According to PET-OMat-S (machine-learned potential), Ga3NAsSb [Imm2] has a volume of 21 Å³ per atom.

At the PBEsol level, a thin film exposing the (101) face of VCu2 (t_film ≈ 10 Å, surface ∥ parent {331}_cubic, outermost Cu → Ag) shows a work function of 4.5 eV.

According to PBEsol, the (110) surface of Y3RhPd2InSn2 [Amm2] (7.1 Å film) has a density of states within about 0.2 eV of the Fermi level of 0.544 states/eV per atom.

At the r2SCAN level, the (100) surface of CoNi2Al4 [C2/m] (8.8 Å film) shows a surface energy of 1.7 J/m².

At the r2SCAN level, CaLaAuSn [F-43m] shows a lattice constant a of 7.638 Å.

According to HSE06, YZr5Ti6Ir6 [P-1] (near configuration) (remark: doubtful: it includes the strain energy of another functional's geometry) has an interaction energy of the pair (negative for attraction) of -0.068 eV.

According to PBEsol, Zr2RuPt3Si4 [P-4m2] has a density of states within about 0.4 eV of the Fermi level of 0.341 states/eV per atom.

According to SOGGA, Na at the Hf position in HfZrSn [P31m] (1 in every 9 substituted) has a density of states within about 0.4 eV of the Fermi level of 0.670 states/eV per atom.

According to r2SCAN+SOC, Y6Rh5Cu [Cmmm] has a density of states within about 0.4 eV of the Fermi level of 0.510 states/eV per atom.

At the HSE06 level, YLuS3 [Cmcm] shows a calculated band gap of 1.6 eV.

According to HSE03, the (101) surface of Pt4GaSn [P4/mmm] (13.7 Å film) has a calculated band gap of 0.0 eV.

According to HSE06, a (1 0 1)-oriented surface of Ag7Cu3 [P4/mmm] (thickness t = 8.5 Å) (remark: doubtful: it includes the strain energy of another functional's geometry) has a surface energy of 1.1 J/m².

According to r2SCAN+D3(BJ)-ATM, a neutral O interstitial in elpasolite Cs2NaSbCl6 (vs. pure elements, 30 atoms/cell) has a defect formation energy of 0.9 eV.

At the optPBE-vdW level, a thin film exposing the (10-10) face of KSrBi (approximately 10 Å thick, with Sb on the outermost Bi sites) shows a work function of 3.6 eV.

According to r2SCAN0, Y3RuO6 [R-3] (remark: doubtful) has a calculated widest gap near the Fermi level of 3.325 eV.

At the r2SCAN level, the (110) surface of Zr4NbZn5 [P4/mmm] (4.8 Å film) shows a surface energy of 1.8 J/m².

According to AM05, Cu [Fm-3m] has a density of states within about 0.4 eV of the Fermi level of 0.302 states/eV per atom.

At the r2SCAN level, In at the W position in WB [C2/c] (1 in every 14 substituted) shows a substitution energy of 4.0 eV.

According to GAM, Zn at the Ga position in InGaAl2P4 [P2221] (1 in every 4 substituted) (remark: doubtful) has a net spin moment of the cell of 0.263 μB and a largest spin moment on one atom of 0.031 μB.

According to PBEsol, Ti4C3Bi [P63/mmc] has a density of states within about 0.4 eV of the Fermi level of 0.469 states/eV per atom, a shear modulus (Hill average) of 96.61 GPa, a Young's modulus (Hill average) of 244.2 GPa, an elastic constant C11 of 348.3 GPa, an elastic constant C12 of 114.6 GPa and an elastic constant C13 of 90.14 GPa.

At the vdW-DF-cx level, a neutral Se vacancy (site 2 of 3) in CdZn5S3Se3 [Cm] (36-atom supercell) shows a calculated widest gap near the Fermi level of 1.770 eV and a calculated gap between filled and empty levels of 1.770 eV.

At the r2SCAN-L level, a neutral Ge-on-Ta antisite defect (14-fold site) in Hf2Ta3Ge4 [P21/c] (vs. pure elements, 36 atoms/cell) (remark: doubtful: it includes the strain energy of another functional's geometry) shows a defect formation energy of 4.0 eV.

At the LDA level, a (0 1 0)-oriented surface of K2AgAuS2 [C2/m] (thickness t = 12.6 Å) shows a calculated band gap of 1.8 eV.

According to DD-r2SCANH, Fe substituting for Ga (site 4 of 5) in Ga5Al3Te3Se5 [P3m1] (1 in 15) has a calculated gap between filled and empty levels of 0.647 eV, a net spin moment of the cell of 5 μB and a largest spin moment on one atom of 3.783 μB.